Within DFT (r2SCAN), intermetallic VMo4Ir5 [P4/mmm, no. 123] is found to have a ħω_p of 6.94 eV, a square root of the mean-square Fermi velocity of 6.75 ×10⁵ m/s, an interconnect figure of merit ρλ of 7.45 ×10⁻¹⁶ Ω m², an ω_p,min of 5.47 eV, a maximum plasma frequency of 7.57 eV and a ρλ product along the best axis of 6.10 ×10⁻¹⁶ Ω m². Within DFT (r2SCAN), intermetallic LaY2Sn [Cmcm, no. 63] is found to have a formation energy from the elements of -0.53 eV atom⁻¹. intermetallic Ca4IrAu [C2/c, no. 15] was studied in DFT (r2SCAN), where its C46 equals 4.2 GPa. magnesium zirconium palladium antimonide (MgZrPd2Sb2) [I-42d, no. 122] was studied in DFT (r2SCAN), where its electron band mass equals 0.75 mₑ. intermetallic ZrNiAl3 [Pnma, no. 62] was studied in DFT (r2SCAN), where its σ_abs/V for a small spherical nanoparticle in water at λ = 400–700 nm equals 12 μm²/μm³ and its σ_abs/V for a small spherical nanoparticle in water at λ = 700–1350 nm equals 4.8 μm²/μm³. Within DFT (r2SCAN), Na2Sr7Al6F34 [C2/m] is found to have a mean Bader atomic volume of sodium of 7.9 Å3, a mean Bader atomic volume of strontium of 16.4 Å3, a mean Bader atomic volume of aluminum of 3.0 Å3 and a mean Bader atomic volume of fluorine of 13.7 Å3. Gd2GeAt2 [P-3m1, no. 164] was studied in r2SCAN+rVV10, where its largest sphere-integrated spin magnetisation equals 7.06 μB. yttrium silver tin sulfide (YAgSnS4) [Imma, no. 74] was studied in r2SCAN shifted to the HSE06 gap, where its refractive index along the a axis at 589 nm equals 2.75, its n_b(589 nm) equals 2.79 and its refractive index at 589 nm for light polarized along c equals 2.81.